Simulation summary

r²SCAN gives tetragonal K<sub>3</sub>O<sub>8</sub>Ta (#121) a density of states effective mass for electrons of 2.9 m0, a N<sub>C</sub> (300 K) of 1.2e+20 per cm³, an E<sub>CB2</sub> − E<sub>CB1</sub> of 0.08 eV, a hole mass of 5.4 m0, a hole density-of-states effective mass of 7.7 m0 and an effective density of states in the valence band at 300 K of 5.3e+20 per cm³. r²SCAN predicts that monoclinic Mn<sub>3</sub>Rh<sub>2</sub>Se<sub>8</sub> (#12) has a density of states effective mass for electrons of 0.92 m0, a N<sub>C</sub> (300 K) of 2.2e+19 per cm³, an energy difference from the first conduction band to the next with the same spin of 0.08 eV, a hole mass of 1.0 m0, a hole density-of-states effective mass of 1.0 m0 and an effective density of states in the valence band at 300 K of 2.6e+19 per cm³. r²SCAN predicts that monoclinic Mn<sub>2</sub>P<sub>2</sub>S<sub>7</sub> (#5) has a density of states effective mass for electrons of 1.8 m0, a N<sub>C</sub> (300 K) of 6.2e+19 per cm³, an energy difference from the first conduction band to the next with the same spin of 0.04 eV, a hole mass of 2.6 m0, a hole density-of-states effective mass of 4.2 m0 and an effective density of states in the valence band at 300 K of 2.2e+20 per cm³. r²SCAN predicts that monoclinic GeO<sub>4</sub>Pt (#10) has a density of states effective mass for electrons of 0.97 m0, a N<sub>C</sub> (300 K) of 2.4e+19 per cm³, an E<sub>CB2</sub> − E<sub>CB1</sub> of 2.55 eV, a hole mass of 1.5 m0, a hole density-of-states effective mass of 3.3 m0 and an effective density of states in the valence band at 300 K of 1.5e+20 per cm³. r²SCAN predicts that tetragonal Ba<sub>2</sub>O<sub>5</sub>Ru (#107) has a density of states effective mass for electrons of 18 m0, a N<sub>C</sub> (300 K) of 1.9e+21 per cm³, an E<sub>CB2</sub> − E<sub>CB1</sub> of 0.00 eV, a hole mass of 3.5 m0, a hole density-of-states effective mass of 3.2 m0 and an effective density of states in the valence band at 300 K of 1.4e+20 per cm³. r2SCAN+rVV10 predicts that C11H11CdNO5 (P-1, triclinic) has a density of states effective mass for electrons of 14 m0, a N<sub>C</sub> (300 K) of 1.3e+21 per cm³, an E<sub>CB2</sub> − E<sub>CB1</sub> of 0.23 eV, a hole mass of 12 m0, a hole density-of-states effective mass of 10 m0 and an effective density of states in the valence band at 300 K of 8.5e+20 per cm³. r2SCAN+rVV10 gives monoclinic C<sub>17</sub>H<sub>19</sub>NO<sub>2</sub> (#4) a density of states effective mass for electrons of 6.1 m0, a N<sub>C</sub> (300 K) of 3.8e+20 per cm³, an E<sub>CB2</sub> − E<sub>CB1</sub> of 0.00 eV, a hole mass of 8.3 m0, a hole density-of-states effective mass of 7.2 m0 and an effective density of states in the valence band at 300 K of 4.9e+20 per cm³. r²SCAN predicts that cubic ClMoS (#216) has a density of states effective mass for electrons of 1.8 m0, a N<sub>C</sub> (300 K) of 6.2e+19 per cm³, an E<sub>CB2</sub> − E<sub>CB1</sub> of 0.76 eV, a hole mass of 9.9 m0, a hole density-of-states effective mass of 27 m0 and an effective density of states in the valence band at 300 K of 3.6e+21 per cm³. r2SCAN+rVV10 gives trigonal AlSe<sub>3</sub>Si (#162) a density of states effective mass for electrons of 0.19 m0, a N<sub>C</sub> (300 K) of 2.1e+18 per cm³, an E<sub>CB2</sub> − E<sub>CB1</sub> of 0.49 eV, a hole mass of 1.2 m0, a hole density-of-states effective mass of 5.1 m0 and an effective density of states in the valence band at 300 K of 2.9e+20 per cm³. r2SCAN+U+rVV10 gives monoclinic Br<sub>3</sub>CrFr (#12) a density of states effective mass for electrons of 3.3 m0, a N<sub>C</sub> (300 K) of 1.5e+20 per cm³, an energy difference from the first conduction band to the next with the same spin of 2.19 eV, a spin splitting between the conduction band edges of 0.12 eV, a hole mass of 5.2 m0 and a hole density-of-states effective mass of 7.1 m0. r2SCAN+rVV10 gives triclinic Cl<sub>8</sub>H<sub>2</sub>KRe (#2) a density of states effective mass for electrons of 6.5 m0, a N<sub>C</sub> (300 K) of 4.2e+20 per cm³, an energy difference from the first conduction band to the next with the same spin of 0.69 eV, a hole mass of 4.9 m0, a hole density-of-states effective mass of 9.3 m0 and an effective density of states in the valence band at 300 K of 7.1e+20 per cm³. r²SCAN predicts that Y4N2Se2S (C2/m) has a density of states effective mass for electrons of 2.2 m0, a N<sub>C</sub> (300 K) of 8.3e+19 per cm³, an E<sub>CB2</sub> − E<sub>CB1</sub> of 1.24 eV, a hole mass of 0.93 m0, a hole density-of-states effective mass of 1.2 m0 and an effective density of states in the valence band at 300 K of 3.5e+19 per cm³. r²SCAN predicts that LiBaHoS3 (Cmcm) has a density of states effective mass for electrons of 0.52 m0, a N<sub>C</sub> (300 K) of 9.4e+18 per cm³, an E<sub>CB2</sub> − E<sub>CB1</sub> of 0.68 eV, a hole mass of 0.99 m0, a hole density-of-states effective mass of 1.4 m0 and an effective density of states in the valence band at 300 K of 4.1e+19 per cm³. r2SCAN+rVV10 gives K2YGaBr6 (R3) a density of states effective mass for electrons of 2.5 m0, a N<sub>C</sub> (300 K) of 9.9e+19 per cm³, an E<sub>CB2</sub> − E<sub>CB1</sub> of 0.19 eV, a hole mass of 1.4 m0, a hole density-of-states effective mass of 1.5 m0 and an effective density of states in the valence band at 300 K of 4.5e+19 per cm³. r2SCAN+rVV10 predicts that tetragonal CdFrNaS<sub>2</sub> (#119) has a density of states effective mass for electrons of 0.24 m0, a N<sub>C</sub> (300 K) of 2.9e+18 per cm³, an E<sub>CB2</sub> − E<sub>CB1</sub> of 1.92 eV, a hole mass of 1.4 m0, a hole density-of-states effective mass of 1.6 m0 and an effective density of states in the valence band at 300 K of 5.2e+19 per cm³. r2SCAN+rVV10 gives C6H8O4Zn (P2/c) a density of states effective mass for electrons of 3.8 m0, a N<sub>C</sub> (300 K) of 1.9e+20 per cm³, an E<sub>CB2</sub> − E<sub>CB1</sub> of 0.00 eV, a hole mass of 5.9 m0, a hole density-of-states effective mass of 4.7 m0 and an effective density of states in the valence band at 300 K of 2.6e+20 per cm³. r²SCAN predicts that orthorhombic S<sub>5</sub>Sm<sub>2</sub>Zr (#62) has a density of states effective mass for electrons of 0.71 m0, a N<sub>C</sub> (300 K) of 1.5e+19 per cm³, an E<sub>CB2</sub> − E<sub>CB1</sub> of 0.41 eV, a hole mass of 0.67 m0, a hole density-of-states effective mass of 0.64 m0 and an effective density of states in the valence band at 300 K of 1.3e+19 per cm³. r2SCAN+rVV10 gives triclinic C<sub>26</sub>H<sub>36</sub>N<sub>2</sub>O<sub>4</sub> (#2) a density of states effective mass for electrons of 13 m0, a N<sub>C</sub> (300 K) of 1.2e+21 per cm³, an E<sub>CB2</sub> − E<sub>CB1</sub> of 0.03 eV, a hole mass of 7.6 m0, a hole density-of-states effective mass of 8.9 m0 and an effective density of states in the valence band at 300 K of 6.6e+20 per cm³. r2SCAN+rVV10 predicts that rhombohedral K<sub>4</sub>La<sub>3</sub>NpS<sub>8</sub> (#166) has a density of states effective mass for electrons of 0.42 m0, a N<sub>C</sub> (300 K) of 6.9e+18 per cm³, an energy difference from the first conduction band to the next with the same spin of 0.06 eV, a spin splitting between the conduction band edges of 0.15 eV, a hole mass of 4.0 m0 and a hole density-of-states effective mass of 4.6 m0. r2SCAN+rVV10 gives triclinic C<sub>11</sub>H<sub>16</sub>N<sub>4</sub>O (#2) a density of states effective mass for electrons of 3.5 m0, a N<sub>C</sub> (300 K) of 1.6e+20 per cm³, an E<sub>CB2</sub> − E<sub>CB1</sub> of 0.02 eV, a hole mass of 4.1 m0, a hole density-of-states effective mass of 6.8 m0 and an effective density of states in the valence band at 300 K of 4.4e+20 per cm³. r2SCAN+U+rVV10 gives trigonal Cl<sub>6</sub>InKNi (#149) a density of states effective mass for electrons of 11 m0, a N<sub>C</sub> (300 K) of 8.7e+20 per cm³, an energy difference from the first conduction band to the next with the same spin of 0.00 eV, a spin splitting between the conduction band edges of 0.59 eV, a hole mass of 7.5 m0 and a hole density-of-states effective mass of 8.0 m0. r²SCAN predicts that tetragonal F<sub>13</sub>Sb<sub>4</sub>Tl (#82) has a density of states effective mass for electrons of 1.5 m0, a N<sub>C</sub> (300 K) of 4.5e+19 per cm³, an E<sub>CB2</sub> − E<sub>CB1</sub> of 0.38 eV, a hole mass of 6.2 m0, a hole density-of-states effective mass of 6.4 m0 and an effective density of states in the valence band at 300 K of 4.1e+20 per cm³. r²SCAN predicts that tetragonal ordered Cs<sub>0.5</sub>K<sub>0.5</sub>CdF<sub>3</sub> (#123) has a density of states effective mass for electrons of 0.44 m0, a N<sub>C</sub> (300 K) of 7.4e+18 per cm³, an E<sub>CB2</sub> − E<sub>CB1</sub> of 2.15 eV, a hole mass of 1.1 m0, a hole density-of-states effective mass of 5.5 m0 and an effective density of states in the valence band at 300 K of 3.2e+20 per cm³. r2SCAN+rVV10 predicts that tetragonal In<sub>2</sub>Te<sub>4</sub>Zn (#121) has a density of states effective mass for electrons of 0.32 m0, a N<sub>C</sub> (300 K) of 4.6e+18 per cm³, an E<sub>CB2</sub> − E<sub>CB1</sub> of 1.10 eV, a hole mass of 0.47 m0, a hole density-of-states effective mass of 1.1 m0 and an effective density of states in the valence band at 300 K of 2.7e+19 per cm³. r²SCAN gives CdP2O6 (P212121) a density of states effective mass for electrons of 0.53 m0, a N<sub>C</sub> (300 K) of 9.8e+18 per cm³, an E<sub>CB2</sub> − E<sub>CB1</sub> of 1.65 eV, a hole mass of 7.3 m0, a hole density-of-states effective mass of 11 m0 and an effective density of states in the valence band at 300 K of 8.9e+20 per cm³. r²SCAN predicts that tetragonal CsF<sub>5</sub>PdRb<sub>2</sub> (#127) has a density of states effective mass for electrons of 32 m0, a N<sub>C</sub> (300 K) of 4.6e+21 per cm³, an E<sub>CB2</sub> − E<sub>CB1</sub> of 0.00 eV, a hole density-of-states effective mass of 41 m0, an effective density of states in the valence band at 300 K of 6.7e+21 per cm³ and an E(VB) − E(VB−1) of 0.00 eV. r²SCAN gives monoclinic AgC<sub>2</sub>HgO<sub>6</sub> (#15) a density of states effective mass for electrons of 7.9 m0, a N<sub>C</sub> (300 K) of 5.6e+20 per cm³, an energy difference from the first conduction band to the next with the same spin of 0.00 eV, a hole mass of 3.4 m0, a hole density-of-states effective mass of 6.0 m0 and an effective density of states in the valence band at 300 K of 3.7e+20 per cm³. r²SCAN predicts that orthorhombic AuGaS<sub>2</sub> (#43) has a density of states effective mass for electrons of 0.30 m0, a N<sub>C</sub> (300 K) of 4e+18 per cm³, an E<sub>CB2</sub> − E<sub>CB1</sub> of 0.92 eV, a hole mass of 1.3 m0, a hole density-of-states effective mass of 3.0 m0 and an effective density of states in the valence band at 300 K of 1.3e+20 per cm³. r2SCAN+U gives monoclinic Ba<sub>2</sub>CoF<sub>6</sub> (#12) a density of states effective mass for electrons of 33 m0, a N<sub>C</sub> (300 K) of 4.7e+21 per cm³, an energy difference from the first conduction band to the next with the same spin of 1.02 eV, a hole density-of-states effective mass of 38 m0, an effective density of states in the valence band at 300 K of 5.8e+21 per cm³ and an E(VB) − E(VB−1) in the spin channel of the valence-band maximum of 0.03 eV. r2SCAN+U predicts that triclinic F<sub>4</sub>FeMg (#2) has a density of states effective mass for electrons of 4.7 m0, a N<sub>C</sub> (300 K) of 2.5e+20 per cm³, an energy difference from the first conduction band to the next with the same spin of 0.10 eV, a spin splitting between the conduction band edges of 0.09 eV, a hole density-of-states effective mass of 26 m0 and an effective density of states in the valence band at 300 K of 3.3e+21 per cm³. r2SCAN+rVV10 predicts that Cs2TbYS4 (P-3m1) has a density of states effective mass for electrons of 1.2 m0, a N<sub>C</sub> (300 K) of 3.2e+19 per cm³, an E<sub>CB2</sub> − E<sub>CB1</sub> of 0.32 eV, a hole mass of 1.3 m0, a hole density-of-states effective mass of 3.2 m0 and an effective density of states in the valence band at 300 K of 1.4e+20 per cm³. r²SCAN predicts that triclinic Cu<sub>6</sub>F<sub>11</sub>O (#1) has a density of states effective mass for electrons of 3.9 m0, a N<sub>C</sub> (300 K) of 1.9e+20 per cm³, an energy difference from the first conduction band to the next with the same spin of 0.35 eV, a hole mass of 7.0 m0, a hole density-of-states effective mass of 5.7 m0 and an effective density of states in the valence band at 300 K of 3.4e+20 per cm³.